First-principles data

compound & system & theory & remark & core-level Mo 3d5/2 binding energy (from the Fermi level, calibrated to one measured line) [eV] & core-level Mo 3d5/2 binding-energy shift (relative to the substrate's own line) [eV] \\
\hline
bare Mo(110) slab & surface Mo atom (bonded to 10 Mo, and to O of the adsorbate; 0.1 Å above the adsorbate-free surface's top heavy atom) beside intact adsorbed RuCpEt(CO)2, coverage 0.89 per nm² & RPBE ΔSCF on r2SCAN+rVV10 geometries & its lab check passed, but had no case like this & 227.86 & -0.03 \\